Computed values

rutile SnO2 (P42/mnm), vacancy of Sn next to interstitial H, in its lowest form at each charge by HSE (remark: not checked against measurements) → algebraically smallest eigenvalue of Pij, the elastic dipole tensor, in the -3 charge state with EF at the valence-band edge (positive if the crystal expands) 6.2 eV, intermediate principal component of the defect elastic dipole in charge state -3, Fermi energy at the valence-band maximum, positive for a defect that expands the host 11.1 eV, largest principal elastic dipole component, q = -3, Fermi level referenced to and set at the VBM (positive sign for lattice dilation) 12.7 eV
amorphous SiO2 surface with an OH density of 4.1 nm⁻², reaction O-H* + HfCp2Cl2 → O-Hf(C5H5)2Cl* + HCl (HfCp2Cl2 = dichlorobis(cyclopentadienyl)hafnium) at a full inhibitor layer of bis(dimethylamino)dimethylsilane (bound by SiMe2(NMe2)2 + H* → SiC4H12N* + C2H7N; 2.1 per nm²), less one molecule per cell,, 1.45 nm² periodic slab, gas held at 10 Pa by transition-state theory on HSE06-D3(BJ)//r²SCAN+rVV10 (remark: not checked against measurements; one patch of a glass that a learned potential made; the reference layer relaxed to a lower form; the slab has a lower form; with estimated vibrations) → Arrhenius activation energy for reaction from the adsorbed state (250 °C) 1.16 eV, log10 k_fwd (k_fwd in s⁻¹, adsorbed reactant) at 250 °C 0.6, log10 kr (reverse reaction, kr in s⁻¹) at 250 °C 7.9, log10 of the reaction probability per surface collision at 250 °C -8.6
O-covered Mo(110) (0.50 ML, threefold sites, 2×1), C atom (bonded to 3 H and N; one of 6 alike) of intact adsorbed ZrCp(NMe2)3, adsorbed at an areal density of 0.89/nm² by PBEsol ΔSCF on r²SCAN+rVV10 geometries (remark: not checked against measurements; at best metastable, as a reacted form is lower) → C 1s core-level shift with respect to C bound to 3 H and N in gaseous ZrCp(NMe2)3 after adding the adsorbate-free surface's work function -0.31 eV
model native oxide of Mo: a-MoO3, 4.1 OH nm⁻², MoO2Cl2 adsorbed on a full inhibitor layer of butylphosphonic acid (bound by BuPO3H2 + OH* → PC4H10O3* + H2O; 3.4 per nm²), less one molecule per cell,, cell footprint 1.46 nm² by ωB97M-V//r²SCAN+rVV10 (remark: not checked against measurements; one patch of a glass that a learned potential made; the reference layer relaxed to a lower form) → molecular E_ads, negative for exothermic adsorption -0.76 eV
a-Si3N4 with 4.3 NH2/nm² and 4.3 NH/nm², MoF6 adsorbed, cell footprint 1.16 nm² by r²SCAN+rVV10 (remark: one patch of a glass that a learned potential made; the slab has a lower form) → closest Mo···N contact, Mo of the molecule to N of the surface 2.32 Å, closest F···H contact, F of the molecule to H of the surface 2.12 Å, net Bader charge on the adsorbed molecule -0.38 e
hydroxylated α-Al2O3(0001), with 15.3 bridging OH per nm², band of the bend of OH bonded to two Al (the 3rd highest in wavenumber of 4 such; 4 modes per cell) at the reacting site after the step O-H* + O-MoF5* → (O)2MoF4* + HF (earlier: MoF6 binds at O-H and loses F as HF), 1.4 nm² cell by rev-vdW-DF2 (remark: such values missed their lab check in r2SCAN+rVV10; the product may have lower forms) → intensity-weighted mean harmonic frequency 808 cm-1
InGaZnO4 (P2/m), Zn on In's site, Ga and Zn ordered in rows, charge +1, spin 1, on the In site with 6 O at a mean 2.19 Å, about Cs symmetry, nucleus: O with 2 Zn at 2.06 to 2.09 Å and 2 In at 2.19 to 2.24 Å, with the most spin, mean of 2 alike by r²SCAN on HSE06 geometries → ¹⁷O quadrupole coupling constant -5.20 MHz, Voronoi spin population of the atom 0.315 electrons
an extra Re atom in amorphous Ru50Ta50, relaxed from the largest voids, mean over sites by r²SCAN (remark: not checked against measurements; a learned potential made the glass) → formation energy in the Re-rich limit (bulk Re reference) 0.39 eV, solution energy at the saddle point of the lowest-barrier hop, relative to bulk Re 1.88 eV
the Σ59 (553)[1-10] symmetric tilt grain boundary in fluorite NiSi2 by r²SCAN → maximum interstitial hole radius (hole center to nearest nucleus) 2.50 Å
reaction RuO(PhEt)* → RuO* + PhEt* on Ru(0001), PhEt: ethylbenzene by RPBE//rev-vdW-DF2 (remark: this method puts whole depositions too far uphill) → reaction energy E_rxn, non-interacting separate adsorbates 0.01 eV
aqueous cleavage of the Si-O bond of Si(CH3)2(CH2OC(O)(C(CH3)(=CH2)))-OCH3 by acid hydrolysis with H3O⁺, 3 extra explicit H2O, [etchant] = 1 M, associative pathway by LC-ωPBE-D3(BJ)/SMD//B3LYP-D4 (remark: this method missed its lab check) → G(reactant complex) − G(separated reactants) at 25 °C 21.3 kJ mol⁻¹, Gibbs free energy difference ΔG at 25 °C of transition state 1 (Si-O formation accompanied by H transfer) with respect to the sum of the isolated reactants 59.8 kJ mol⁻¹, relative Gibbs energy of the intermediate adduct (25 °C, separated reactants taken as zero) 57.8 kJ mol⁻¹, free-energy change from the separated reactants to the second transition state (Si–O bond scission accompanied by hydrogen transfer) at 25 °C 60.6 kJ mol⁻¹, free energy of the product complex with respect to the isolated reactants at 25 °C 19.7 kJ mol⁻¹
Cl-covered Si(100)-p(2×1) with all dimers doubly occupied (one Cl per dimer Si), I atom (bonded to Si of the surface) of reacted SiH2I2 (split into ClH2ISi (with Cl from the slab, with no bond to the surface) and I (on Si)), adsorbed at an areal density of 0.85/nm² by r²SCAN on r²SCAN+rVV10 geometries (remark: other products may be lower) → Bader charge on I in the ground state -0.47 e, Q_Bader of I (final state, incl. core-hole charge) 0.10 e, adsorbate Bader electron gain in the core-hole state (overstates charge transfer) 0.37
Mo(CO)5(a) → Mo(CO)4(a) + CO(a) at the Si-terminated MoSi2(112) surface, tetragonal polymorph by RPBE//rev-vdW-DF2 → activation barrier relative to the adsorbed reactant 0.63 eV
bare Cu(111) surface, ordered monolayer of the thiol C18H38S (R-SH → RS* + ½ H2, R = octadecyl) by BEEF-vdW on rev-vdW-DF2 geometries (remark: not checked against measurements; without the metal adatoms that real thiolates bind; a small difference, which magnifies errors) → reaction energy per additional molecule as coverage goes from 3.64 to 4.55 nm⁻² (negative if favourable) -2.4 eV, reaction energy per additional molecule as coverage goes from 4.55 to 5.21 nm⁻² (negative if favourable) 0.2 eV
gaseous IrO(OH), name: hydroxooxoiridium by ωB97M-V//ωB97X-D3(BJ) → contribution of iridium 6s atomic orbitals to the molecular orbital that loses an electron on vertical ionization 52 %, contribution of iridium 5d atomic orbitals to the molecular orbital that loses an electron on vertical ionization 35 %, contribution of oxygen 2p atomic orbitals to the molecular orbital that loses an electron on vertical ionization 12 %, √⟨r²⟩ of the orbital emptied upon vertical ionization 1.4 Å
amorphous oxide with a metal composition of In:Ga:Zn = 5:1:6, Ga atom (bonded to 4 O; 2.68 Å from the defect) at interstitial H (charge -1; as a hydroxyl; nearest metals Zn at 2.4 Å, Zn at 2.5 Å, Zn at 2.5 Å, Ga at 2.7 Å and In at 2.8 Å) by r²SCAN (remark: such values missed their lab check; a learned potential made the glass; it may ionize in a larger cell; metals trap two of the electrons, and in HSE06 such forms are almost never as stable as charge +1; includes a lasting rearrangement of the glass) → gallium-71 quadrupolar coupling C_Q 18.8 MHz, asymmetry ηQ of the quadrupole coupling tensor 0.59